Computed values

alpha-Pt₂Si, at p = 3 GPa by PBEsol (remark: without LO-TO splitting) -> highest phonon wavenumber at q = 0 (without LO–TO splitting) 351 cm⁻¹
copper barium arsenide CuBaAs in P-6m2 by SevenNet-0 (machine-learned potential) (remark: without LO-TO splitting) -> highest phonon wavenumber at q = 0 (without LO–TO splitting) 129 cm⁻¹
magnesium zinc oxide MgZnO₂ in R-3m, ε = +1.6% along [1-100], all other strain components zero by PBEsol (remark: without LO-TO splitting) -> highest phonon wavenumber at q = 0 (without LO–TO splitting) 524 cm⁻¹
TaPt₂Ga intermetallic in Fm-3m by PBEsol (remark: without LO-TO splitting) -> highest phonon wavenumber at q = 0 (without LO–TO splitting) 146 cm⁻¹